{"formula": "ordered Ge0.5Si0.5C", "sg": "No. 187", "case": "Al substitutional on Ge, substitution level 1/9", "xc": "r²SCAN+D3(BJ)", "lattice parameter a [angstrom]": 3.141, "unit-cell parameter c [angstrom]": 6.953, "mean distance between the dopant and its 3 nearest neighbours [angstrom]": 1.892, "atomic volume change ΔΩ/Ω0 [%]": -1.042}
{"formula": "TiNbGe4", "sg": "F222", "case": "(110) surface, 8.7 Å film", "xc": "PET-MAD-S 1.6 (machine-learned potential)", "surface energy per unit area [J m-2]": 1.91}
{"formula": "Ge (germanium)", "xc": "LDA", "Hill shear modulus [GPa]": 54.53, "Young's modulus E in the Hill approximation [GPa]": 130.7, "elastic stiffness c11 [GPa]": 126.8, "elastic stiffness c12 [GPa]": 45.10, "elastic stiffness c44 [GPa]": 66.19, "Hill-averaged Poisson ratio": 0.199, "lab value": "shear modulus = 54.8 GPa, Young's modulus = 141 GPa (single crystal), C11 = 129.2 GPa (single crystal, 273 K, high purity), C12 = 48 GPa (single crystal, 300 K), C44 = 67 GPa (cubic, single crystal, 298 K, adiabatic), Poisson's ratio = 0.26 (diamond, 300 K)"}
{"formula": "t-zirconium dioxide", "case": "Cl substitutional on O, substitution level 1/16", "xc": "PBEsol", "remark": "doubtful", "computed widest band gap in the vicinity of the Fermi level [eV]": 3.260, "computed electronic gap between occupied and empty levels [eV]": 0.084, "lab value": "undoped ZrO2 (tetragonal, P42/nmc): band gap = 5.8 eV"}
{"formula": "Hf2Zr2C3N", "sg": "No. 166", "xc": "PBEsol", "density of states within about 0.4 eV of the Fermi energy [states/eV per atom]": 0.166}
{"formula": "HfTe2 (hafnium ditelluride)", "sg": "No. 164", "xc": "PBE+D3(BJ)", "density of states within about 0.2 eV of the Fermi energy [states/eV per atom]": 0.295, "average vF [10⁵ m/s]": 5.130}
{"formula": "Fe (iron)", "case": "thin (111)-oriented layer, around 8 Å in thickness", "xc": "PBE", "density of states within about 0.2 eV of the Fermi energy [states/eV per atom]": 1.099, "spin polarisation of the electronic states near the Fermi level [%]": 8.19, "maximum spin magnetic moment on a single atom [μB]": 2.809}
{"formula": "SiC (silicon carbide)", "sg": "No. 187", "case": "neutral Si antisite on the C site (site 1 of 2), calculated in a cell of 36 atoms", "xc": "rev-vdW-DF2", "mean outward relaxation of the nearest neighbours around the defect [angstrom]": -0.053, "greatest distance moved by any host atom [angstrom]": 0.794}
{"formula": "ordered Al0.5In0.5P", "sg": "No. 115", "xc": "PBEsol", "isotropic aggregate VS [km/s]": 3.204, "Debye temperature from elastic constants [K]": 375.4}
{"formula": "brucite MgH2O2", "sg": "P-3m1", "case": "sheet, 5 layers", "xc": "HSE06@PBE", "computed band gap Eg [eV]": 5.02}
{"formula": "Ta3In", "sg": "No. 225", "xc": "PBE", "remark": "doubtful: the cell and its end members may not have kept one structure", "enthalpy of mixing ΔH_mix with respect to pure Im-3m tantalum and Im-3m indium [meV per atom]": 220.7}
{"formula": "ordered Hf0.25Zr0.75Se2", "sg": "No. 164", "case": "freestanding sheet, 2-layer stack", "xc": "r²SCAN+rVV10", "CBM depth below vacuum [eV]": 5.26}
{"formula": "ordered Ti0.5Hf0.5Ta0.5Nb0.5O4", "sg": "No. 2", "xc": "PBE", "mass per unit volume [g/cm3]": 7.255, "average nearest-neighbor distance [angstrom]": 2.027, "lattice parameter a [angstrom]": 4.808, "unit-cell edge length b [angstrom]": 5.725, "unit-cell parameter c [angstrom]": 5.735, "average bond length from Hf to its 6 closest atoms [angstrom]": 2.090}
{"formula": "NbWMo2S8", "sg": "Pmm2", "case": "neutral Nb-on-Mo antisite (site 1 of 2), 24-atom cell", "xc": "GFN1-xTB (tight binding)", "density of states within about 0.4 eV of the Fermi energy [states/eV per atom]": 0.483}
{"formula": "GeSb2Te4 (GST124)", "sg": "No. 160", "case": "freestanding sheet, 2-layer stack", "xc": "r²SCAN+rVV10", "remark": "doubtful", "CBM depth below vacuum [eV]": 4.18}
{"formula": "Bi2InSbTe6", "sg": "No. 6", "case": "freestanding sheet, 2-layer stack", "xc": "PBE+D3(BJ)", "cleaving energy [J m-2]": 0.46}